Simulation summary

Calculations on a Si dangling bond (backed by three O) with added O near the interface of SiO2 on Si0.5Ge0.5(001) strained to Si (3.2 Å into the amorphous SiO2 from interface 2) with HSE (remark: one site in one model; the site was built around H, so may be tight; a lower structure may be missing; the passivant also bonds to other atoms; not checked against measurements) yield an energy of reaction for passivation, with the atomic chemical potential fixed by O$_2$ molecules and E$_F$ at the centre of the Si$_{0.5}$Ge$_{0.5}$ band gap (negative if energy is released) of -4.68 eV and a passivation reaction energy (negative if exothermic) from H2O, releasing H2 (Fermi level at mid-gap of Si0.5Ge0.5) of -2.07 eV.